DFT results

[SevenNet-0 (machine-learned potential)] Ga4GeAs2Se (I-42m), on the lattice of Ga4GeSb2Se (remark: without LO-TO splitting): highest-frequency Γ mode without LO–TO splitting = 193 cm⁻¹
[PET-OMat-S (machine-learned potential)] NiInSn (Ima2, no. 46), on the lattice of AgInSn: lowest optical-branch frequency at the BZ center (negative for an imaginary mode) = 27.00 cm⁻¹
[PET-OMAD-S (machine-learned potential)] Rh4Bi4Se3S (R3, no. 146), +0.8% uniaxial strain along [11-20]: atomic volume = 20.3 Å³ per atom
[r2SCAN+rVV10] Zr2Mo3Ir (R-3m): N(E) within ~0.2 eV of EF = 0.713 states/eV per atom
[HSE] CdZn3S3Te (Cm, no. 8): theoretical bandgap energy = 1.21 eV
[LDA] Cu5Si (P-62m, no. 189) (remark: doubtful: it includes the strain energy of another functional's geometry): ΔEf = -0.08 eV/atom
[PET-MAD-S 1.6 (machine-learned potential)] Hf2ZrVN4 (P-6m2, no. 187): lowest optical-branch frequency at the BZ center (negative for an imaginary mode) = 89.18 cm⁻¹
[SevenNet-l3i5 (machine-learned potential)] LiRuSb2O6 (R3, no. 146) (remark: doubtful: it relaxed to a cell whose proportions differ from the given one's by over 8%; without LO-TO splitting): highest-frequency Γ mode without LO–TO splitting = 548 cm⁻¹
[DSH+SOC] Ga5AlN6 (P3m1, no. 156): theoretical bandgap energy = 3.79 eV
[r2SCAN+SOC] YRuIr (Imma, no. 74), -1.5% biaxial strain in the (001) plane: theoretical bandgap energy = 0.00 eV
[LDA] CsLi2As (Pmmn, no. 59): theoretical bandgap energy = 0.78 eV
[vdW-DF-C09] RbAuSe (Cmcm, no. 63), on the lattice of CsAuSe: CBM effective mass = 0.36 m0
[SevenNet-l3i5 (machine-learned potential)] MgAs2O6 (P-31m, no. 162), -2.4% uniaxial strain along [11-20], other dimensions held: lowest optical-branch frequency at the BZ center (negative for an imaginary mode) = 170.6 cm⁻¹
[r2SCAN0] GaAlBAs3 (P3m1, no. 156), at 2.5 GPa: theoretical lowest direct band-gap energy E_dir = 1.990 eV
[HSE] MgAuZn2 (I4/mmm, no. 139): C13 = 75.04 GPa, C33 = 101.8 GPa, C44 = 58.44 GPa, Poisson's ratio (Voigt–Reuss–Hill average) = 0.321, vL (polycrystal) = 3.814 km/s, polycrystalline transverse sound velocity = 1.957 km/s
[r2SCAN+D3(BJ)] TiSeTe (P-3m1): lowest optical-branch frequency at the BZ center (negative for an imaginary mode) = 28.96 cm⁻¹
[GGA-PBEsol] Na3LuF6 (R3, no. 146): lowest optical-branch frequency at the BZ center (negative for an imaginary mode) = 124.9 cm⁻¹, average electronic part of the relative permittivity = 1.991, long-wavelength index of refraction (isotropic average) = 1.411, refractive index difference ne − no = -0.006
[SevenNet-0 (machine-learned potential)] Zr2TiMoN4 (I4/mmm, no. 139): C44 = 25.65 GPa, Poisson's ratio (Voigt–Reuss–Hill average) = 0.391, vL (polycrystal) = 6.957 km/s, polycrystalline transverse sound velocity = 2.941 km/s, Debye temperature ΘD from the average sound velocity = 442.8 K
[HSE] PbCd3Se2Te2 (Amm2, no. 38): theoretical lowest direct band-gap energy E_dir = 2.032 eV, directionally averaged hole effective mass (harmonic mean) = 0.656 m0
[r2SCAN0] In2Al3N5 (I-4m2), on the lattice of In2Ga3N5: theoretical lowest direct band-gap energy E_dir = 3.010 eV
[MACE-MPA-0 (machine-learned potential)] ZrNbSn (I4/mmm, no. 139): lowest optical-branch frequency at the BZ center (negative for an imaginary mode) = 75.28 cm⁻¹
[r2SCAN+D3(BJ)-ATM] Ag2SiS3 (Cmc2_1, no. 36): directionally averaged hole effective mass (harmonic mean) = 1.033 m0
[r2SCAN+rVV10] Cu3SbS4 (P-43m, no. 215): N(E) within ~0.2 eV of EF = 0.222 states/eV per atom
[MACE-MPA-0 (machine-learned potential)] Mg2Cd4SeSTe4 (Cm, no. 8): atomic volume = 33.0 Å³ per atom